At the r²SCAN+rVV10 level, K2CeBiS4 in P2/m shows a cell volume per atom of 27.4 Å³ per atom.

At the DFT-r2SCAN level, Fe₃Cr₃GeAs₂ in P6̄2m, hexagonal shows a Ge-site Vzz of -8.47 ×10²¹ V/m², a germanium electric field gradient (EFG) asymmetry parameter of 0.00, an unsigned quadrupole coupling constant (QCC) of Ge of 40.1 MHz, a highest-frequency Ge NQR line of 6.69 MHz, an As-site Vzz of 2.31 ×10²¹ V/m² and an arsenic electric field gradient (EFG) asymmetry parameter of 0.00.

At the r²SCAN+rVV10 level, CaTiSe₃ (calcium titanium selenide) in P6₃/mmc, hexagonal shows a calcium 3d density of states at the Fermi energy per eV per calcium atom of 0.039, a titanium 3d density of states at the Fermi energy per eV per titanium atom of 0.41 and a selenium 4p density of states at the Fermi energy per eV per selenium atom of 0.34.

At the DFT-r2SCAN level, AgInNpS₄ (silver indium neptunium sulfide) in Imma, orthorhombic shows a me* along b of 4.9 m_e.

At the DFT-HSE06 level, TlZrS2Cl in P21/m shows a calculated smallest direct band-gap energy Eg,dir of 1.87 eV, a calculated band gap including spin-orbit coupling of 1.86 eV and a calculated minimum direct band gap with spin-orbit coupling of 1.86 eV.

According to r²SCAN+rVV10, RbAgHg2Br6 in C2/c has an avg. Bader charge (Rb) of 0.84 e, an avg. Bader charge (Ag) of 0.50 e, an avg. Bader charge (Hg) of 0.72 e and an avg. Bader charge (Br) of -0.46 e.

At the DFT-r2SCAN level, Mg4ZnTa3N8 in R-3m shows an enthalpy of formation of -1.14 eV/atom.

At the r²SCAN+rVV10 level, TlAlI₄ (thallium aluminum iodide) in P2₁/c, monoclinic shows a Tl 6s orbital occupancy per atom of 2.0, a thallium 6s band centre (filled states only, valence band top at zero) of -3.72 eV, a Tl 6p orbital occupancy per atom of 0.9, an Al 3p orbital occupancy per atom of 1.8, an I 5p orbital occupancy per atom of 5.2 and an iodine 5p band centre (filled states only, valence band top at zero) of -1.39 eV.